Computed values

MoCoSi (Pnma) by PET-OMat-S (machine-learned potential) => shear modulus (VRH average) 114.4 GPa, isotropic Young's modulus in the Voigt–Reuss–Hill (VRH) scheme 294.6 GPa, maximum phonon frequency at Γ (simulation cell) 427.9 1/cm, Hill-averaged Poisson ratio 0.288, vL (polycrystal) 6.917 km/s, transverse sound velocity vt of the polycrystalline aggregate 3.773 km/s
V3Mo4 intermetallic (R-3), W_Mo defect (next to 2 Mo and 6 V), sublattice concentration 1/16 by DFT (PBEsol) => density of states within about 0.4 eV of the Fermi energy 0.723 states/eV per atom
niobium cobalt silicide NbCoSi (P-62m) by optB88-vdW => calculated band gap 0.00 eV
VSn3SSe7 (Pm) by rVV10 => density of states within about 0.4 eV of the Fermi energy 0.382 states/eV per atom, DOS spin polarization near EF 26.76 %, largest local magnetic moment (spin contribution) 0.694 μB
barium gold aluminum germanide Ba2Au4AlGe3 (P-4m2), Ge_Au^× defect (site 3 of 3), pure-element reservoirs, 30-atom supercell by HSE06 hybrid DFT (remark: doubtful: it includes the strain energy of another functional's geometry) => E_f 0.35 eV
Mg2Cu3Ga intermetallic (P63/mmc) by optB86b-vdW (remark: doubtful: it includes the strain energy of another functional's geometry) => ΔEf -0.23 eV atom⁻¹
Co4ZnGa3 intermetallic (R-3m) by PET-OMat-S (machine-learned potential) => elastic stiffness c44 69.69 GPa, Hill-averaged Poisson ratio 0.298, vL (polycrystal) 5.596 km/s, transverse sound velocity vt of the polycrystalline aggregate 3.001 km/s, ΘD (elastic) 436.8 K
La4Sb3O4 (C2), neutral O vacancy (site 2 of 3), 33-atom cell by DFT (PBEsol) => average nearest-neighbor outward relaxation at the defect site 0.200 Å, largest displacement of a host atom 0.210 Å
AlB2N3 (P63/mcm), sheet, 3-layer by rVV10 => electron affinity 2.24 eV
scandium silicide Sc4Si3 (I-43d) by r2SCAN+SOC => density of states within about 0.4 eV of the Fermi energy 0.459 states/eV per atom
ilmenite-type LiNbO3, Sc_Nb defect, sublattice concentration 1/8 by DFT (PBEsol) => net spin magnetisation per cell 2 μB, largest local magnetic moment (spin contribution) 0.276 μB
Ge2TeS2 (Cc), V_S^× defect (2-fold site), pure-element reservoirs, 30-atom supercell by r2SCAN meta-GGA => E_f 1.28 eV
yttrium molybdenum nitride YMoN3 (Pmc21) by SevenNet-l3i5 (machine-learned potential) => minimum optical phonon frequency ω_min at the Γ point (imaginary modes negative) 70.16 1/cm
Mn5Si3-type Zr5Si3 (P63/mcm), Pb_Si defect, Pb doping level: 16.7% by DFT (PBEsol) => density of states within about 0.4 eV of the Fermi energy 0.554 states/eV per atom
AgAlSiTe4 (I-4), Te_Ag^× defect, pure-element reservoirs, 35-atom supercell by PET-OMat-S (machine-learned potential) => E_f 1.75 eV
Co2AgCu3 (P3m1) by HISS (remark: doubtful: the cells may be in different spin or electronic states, so their differences needn't come from the stated change) => density of states within about 0.4 eV of the Fermi energy 0.257 states/eV per atom, DOS spin polarization near EF -13.84 %, largest local magnetic moment (spin contribution) 2.183 μB
YSc3Ni4 (R-3m), (10-10) surface, 5.1 Å film by HSE06 hybrid DFT (remark: doubtful: it includes the strain energy of another functional's geometry) => surface energy γ 1.41 J m⁻²
La5NO2S4 (P-1), Si_N defect, sublattice concentration 1/4 by DFT (PBEsol) => net spin magnetisation per cell 1 μB, largest local magnetic moment (spin contribution) 0.346 μB
yttrium scandium antimonide YScSb2 (Pmmn) by HSE06 hybrid DFT => calculated band gap 0.00 eV
hafnium titanium silicide Hf2TiSi2 (P4/mbm), V_Si^× defect, periodic cell with 30 atoms by HSE06 hybrid DFT => density of states within about 0.4 eV of the Fermi energy 0.628 states/eV per atom
Co3Pt2Ni3 intermetallic (P-4m2), Pt_Ni^× defect (next to 4 Co, 4 Ni and 4 Pt), pure-element reservoirs, 32-atom supercell by DFT (PBEsol) => E_f 0.08 eV
Pd13Ag3 (Amm2), Au substituting for Pd (site 5 of 7), 1 in 26 by r2SCAN+D3(BJ)-ATM => density of states within about 0.4 eV of the Fermi energy 1.295 states/eV per atom
Ta7Ir intermetallic (Pm-3), V_Ta^× defect (12-fold site), periodic cell with 32 atoms by r2SCAN meta-GGA => average nearest-neighbor outward relaxation at the defect site 0.012 Å, largest displacement of a host atom 0.030 Å
Bi4Si3O12 (I-43d), Re_Bi defect, sublattice concentration 1/8 by HSE06 hybrid DFT (remark: doubtful: the result may have an error that comes from the set-up or the analysis) => largest local magnetic moment (spin contribution) 1.217 μB